First-principles data

PBEsol run on Cu₂SiO₄ (I4̄2d, no. 122), (001)-plane biaxial strain: -0.8% (remark: without LO-TO splitting) finished: highest phonon wavenumber at q = 0 (without LO–TO splitting) = 852 cm^-1
LDA run on ordered HgSn₀.₅Si₀.₅As₂ (I4̄, no. 82) (remark: without LO-TO splitting) finished: highest phonon wavenumber at q = 0 (without LO–TO splitting) = 363 cm^-1
r2SCAN run on Hf-Nb-V compound HfNbV₄ (F4̄3m, no. 216) (remark: without LO-TO splitting) finished: highest phonon wavenumber at q = 0 (without LO–TO splitting) = 295 cm^-1
PBEsol run on Cd5SSeTe3 (R3m), -1.6% uniaxial strain along [0001] (remark: without LO-TO splitting) finished: highest phonon wavenumber at q = 0 (without LO–TO splitting) = 272 cm^-1
AM05 run on cubic zinc peroxide, (001)-plane biaxial strain: +3% (remark: without LO-TO splitting) finished: highest phonon wavenumber at q = 0 (without LO–TO splitting) = 855 cm^-1
r2SCAN run on Mg-Ir-Sn compound MgIr₂Sn₂ (P3̄m1, no. 164), (112̄0)-plane biaxial strain: +1.5% (remark: without LO-TO splitting) finished: highest phonon wavenumber at q = 0 (without LO–TO splitting) = 300 cm^-1
HSE06 run on CaIr₂SiGe (I4mm, no. 107), +2% biaxial strain parallel to (100), zero out-of-plane strain (remark: without LO-TO splitting) finished: highest phonon wavenumber at q = 0 (without LO–TO splitting) = 383 cm^-1
r2SCAN run on Sr₂LaYAg₂Se₆ (Cm, no. 8) (remark: without LO-TO splitting) finished: highest phonon wavenumber at q = 0 (without LO–TO splitting) = 193 cm^-1